DFT results

| Compound | Symmetry | Case | Theory | Remark | Result |
|---|---|---|---|---|---|
| sapphire (alumina) | - | substitutional carbon impurity at the oxygen site neighboring a substitutional zinc impurity at the aluminum site (CO–ZnAl), charge +2, spin 1/2, about C1 symmetry, nucleus: Al with 5 O at 1.84 to 1.99 Å and 1 C at 2.18 Å, 2.18 Å from the atom with the most spin | PBEsol on HSE06 geometries | the isotropic part lacks core polarization | ²⁷Al Fermi contact coupling A_iso 25.1 MHz; axial part b of the aluminum-27 hyperfine interaction (A∥ = A_iso + 2b) 5.59 MHz |
| gas-phase dissociation Ni(vtms)(CO)3 → Ni(CO)3 + SiMe3(vinyl) | - | vtms: vinyltrimethylsilane | B2GP-PLYP-D3(BJ)//ωB97X-D3(BJ) | not checked against measurements | D_0 1.29 eV |
| amorphous In-Ga-Zn oxide (In:Ga:Zn = 1:3:6) | - | O atom (bonded to 4 Zn; 3.05 Å from the defect) at interstitial H (charge -1; as a hydroxyl; nearest metals Ga at 2.3 Å, Zn at 2.3 Å, Zn at 2.6 Å, Zn at 2.7 Å and Zn at 2.8 Å) | LAK on r2SCAN geometries | such values missed their lab check; a learned potential made the glass; metals trap two of the electrons, and in HSE06 such forms are almost never as stable as charge +1 | C_Q(¹⁷O) -2.10 MHz |
| a-Ga-Zn-O (cation ratio Ga:Zn = 2:1) | - | O atom (neighbours Ga at 1.80 Å (which has 4 O), Ga at 1.85 Å (4 O), Zn at 2.00 Å (4 O); 3.36 Å from the defect) at an O vacancy (charge +2; the missing O was bonded to 2 Ga and 1 Zn; nearest metals Zn at 2.6 Å, Ga at 2.9 Å, Ga at 3.0 Å, Ga at 3.1 Å and Ga at 3.2 Å) | r2SCAN with a full core hole | such values missed their lab check; a learned potential made the glass | O K-edge onset energy relative to that of the same atom in the defect-free cell 0.07 eV; O K-edge absorption centroid shift relative to the same atom without the defect -0.03 eV |
| coherent epitaxial film of AlAs on the (001) surface of GaAs | - | Ga atom (bonded to 4 As at 2.46 Å; 7.8 Å into the GaAs from the interface) in a stack | HSE06 | one small model of the interface | IAO-derived net atomic charge q(Ga) in the ground state 0.08 e |
| bixbyite In2O3 | Ia-3 | Zn on In's site next to Zn on In's site, charge 0, on the In site with 6 O at 2.13 to 2.23 Å, atom: Zn with 6 O at 2.02 to 2.33 Å, part of the defect | r2SCAN | - | ground-state Bader charge of Zn 1.35 e |
| CH3C(O)CHC(CH2)O* dissociation to CH3CCHC(CH2)O* and O* on NiSi(010) with mixed Ni/Si termination (indexed with b < a < c) | - | - | harmonic transition-state theory on rev-vdW-DF2 | this method missed its lab check on barriers | log10 of the forward rate constant in s⁻¹ at 200 °C -0.4; log10 of the forward rate constant in s⁻¹ at 300 °C 1.9; log10 of the forward rate constant in s⁻¹ at 400 °C 3.6; log10(k_rev/s⁻¹) at 300 °C, per site at unit coverages -4.9 |
| reaction Ir(MeCp)(cod)* → Ir(cyclo[CCH2CH2CHCHCH2CH2CH])(MeCp)* + H* on Ir(100) | - | cod: 1,5-cyclooctadiene | optB88-vdW//rev-vdW-DF2 | the same calculation in rev-vdW-DF2 missed its lab check | intrinsic activation energy of the surface step, from the adsorbed reactant 0.67 eV; transition-state energy referenced to the vapor-phase reactant -1.05 eV |
| Ge(111), with one H on each top Ge atom | - | recoil ejection of Ge from the surface, kick along the outward normal to the Ge atom, which has 4 Ge-Ge bonds to the surface and lies 2.34 Å below the highest atom, 1.25 nm² cell at 0 K, one trajectory after a recoil of 11.12 eV | r2SCAN molecular dynamics | - | maximum restoring force on the Ge atom 3.01 eV/Å; upward displacement of the Ge atom at maximum force 3.01 Å; off-normal flight angle at the point of Ge escape 8 deg; parallel kinetic energy E_∥ of Ge on clearing the surface 0.01 eV; kinetic energy E_k of the slab as the germanium atom comes free of the surface 0.60 eV; largest displacement of any substrate atom when the germanium atom breaks free of the surface 1.47 Å |
| diffusion of the Ru self-interstitial along the coincidence interface of RuAl(110) with Ti-terminated TiN(111) | - | 13:21 heterointerface supercell, azimuthal angle 11.3°, misfit strain of 1.7% and -1.2% accommodated in TiN | PBEsol | the same calculation in r2SCAN missed its lab check; an idealized interface | diffusion barrier along [001] 1.07 eV; diffusion barrier along [1-10] 1.07 eV; minimum migration barrier over directions, relative to the bulk value 1.00 eV; migration barrier in the easiest direction minus the bulk's, plus the segregation energy -1.03 eV |
| β-silicon nitride | P6_3/m, No. 176 | substitutional phosphorus impurity at the silicon site neighboring a substitutional phosphorus impurity at the silicon site (PSi–PSi), spin magnetic moments of 1 and 0 μB in charge states +1 and 0, respectively, metastable in charge state +1 | HISS + one-dimensional multiphonon theory with HSE06 coupling | it has rearranged away from the named sites; one charge is never the lowest (negative U); from an extrapolated curve; such values missed their lab check badly, and real capture can be far faster | direct multiphonon hole capture cross-section at 300 K, charge state 0 1.2e-17 cm² |
| 4H-silicon carbide | - | substitutional niobium impurity at the silicon site (NbSi), 4H polytype, charge 0, spin 1/2, on the quasi-cubic site of Si, about C1 symmetry, nucleus: Si with 4 C at 1.86 to 1.90 Å, 3.22 Å from the atom with the most spin | DD-PBE0 on HSE06 geometries | not fully relaxed | Voronoi spin population of the atom 0.014 electrons |
| first intermediate in the aqueous oxidation of the Si-Si bond of SiH(OH)2-SiH3 (a cluster model of silicon) by peracetic acid with HF | - | 3 further explicit waters, etchant at 1 mol/L, its parts already together, multistep oxidation; at this point: adduct | B3LYP-D4/C-PCM | - | distance between the central Si and the leaving Si 2.374 Å |
| m-hafnium oxide | - | substitutional lutetium impurity at the hafnium site neighboring a substitutional sulfur impurity at the oxygen site (LuHf–SO), charge state +3, 3-fold coordinated O site, C1 symmetry | HSE06 at r2SCAN's lattice | - | interatomic distance d_S–O from the defect S, averaged over 2 adjacent O atoms 1.576 Å |
| a-In-Ga-O (cation ratio In:Ga = 3:1) | - | O atom (bonded to 3 In and 1 Ga; 2.97 Å from the defect) at interstitial H (charge -1; as a hydroxyl; nearest metals In at 2.4 Å, Ga at 2.6 Å, In at 2.6 Å, In at 2.7 Å and In at 2.8 Å) | r2SCAN | not checked against measurements; a learned potential made the glass; it may ionize in a larger cell; metals trap two of the electrons, and in HSE06 such forms are almost never as stable as charge +1; without the cell's charged background, about 0.2 eV higher per unit of positive charge; with the core hole its sign may differ | ΔE_B(O 1s, initial state) with respect to the pristine-film O average -0.17 eV; O 1s binding energy shift without final-state effects, relative to the same atom in the absence of the defect -0.53 eV |
| bcc W Σ5 (310)[001] symmetrical tilt grain boundary containing Mg | - | replacing W, 6.3 solute atoms per nm² | LAK + Landauer transport | the same calculation in r2SCAN missed its lab check on pure metals' clean boundaries; the solute changed the boundary's structure; may not be converged | segregation-induced change in GB specific resistance 1.75 fΩ m²; RA 3.03 fΩ m²; mean electron reflection probability 69.9 %; areal Landauer conductance 0.2306 ×10¹⁵ S/m² |